First-principles data

DD-PBE0 on HSE06 geometries run on rutile TiO2 (P42/mnm), interstitial H next to interstitial H, charge +1, spin 1/2, about C1 symmetry, nucleus: Ti with 6 O at 1.87 to 2.03 Å, 2.87 Å from the atom with the most spin (remark: not checked against measurements; this charge is never the stable one) finished: ⁴⁷Ti quadrupolar coupling constant = 18.0 MHz